Calculated properties

ordered Ta0.5Nb0.5C (space group P-6m2, hexagonal), at 20 GPa by GGA-PBE -> volume 12.3 Å3/atom
TaWMo2 (space group P2/m), +1% biaxial strain in the (001) plane by GGA-PBE -> volume 16.6 Å3/atom
F8 Fe5 O2 (space group P21, monoclinic) by PBE+U -> volume 12.2 Å3/atom
Ag1 Cu1 Nb2 (space group P4mm, tetragonal) by PET-MAD-S 1.6 (machine-learned potential) -> bulk modulus B0 140 GPa
Si2 Sn1 (space group Fm-3m, cubic) by LDA (remark: doubtful: it includes the strain energy of another functional's geometry) -> relative energy vs. the P3m1 polymorph 559.5 meV atom⁻¹
Na1 Nd1 S2 (space group R-3m, rhombohedral), +1% biaxial strain in the (0001) plane by GGA-PBE -> maximum atom-resolved spin moment 3.022 μ_B, strain energy per atom 1.478 meV atom⁻¹, mean in-plane stress σ∥ (positive = tensile) 0.958 GPa
TlGaTi2S6 (space group Pmm2), -0.8% biaxial strain in the (001) plane by GGA-PBEsol -> lattice parameter along the a axis 4.745 Å, D_calc 4.039 g/cm³
Ge2 Sb1 Sc1 Te5 (space group P3m1, trigonal) by GLLB-SC -> conduction-band effective mass 0.58 m0
Hf1 Se5 W1 (space group I4mm, tetragonal) by GGA-PBE -> E_f -0.23 eV atom⁻¹
MoReSe4 (space group Cm) by LDA -> density of states N(E) averaged over approximately EF ± 0.2 eV 0.456 states/eV per atom
S2 Ta1, two-dimensional structure, -2.4% biaxial strain in its plane by GGA-PBEsol -> workfunction 5.87 eV
In2SbBr (space group P-6m2), at 3 GPa by PBE+D3(BJ) -> D_calc 7.038 g/cm³, mean nearest-neighbor separation 3.002 Å, minimum first-shell coordination distance d_min of Sb 3.146 Å, longest Sb–X distance (X = first-shell neighbor) 3.146 Å, (V − V0)/V0 -37.65 %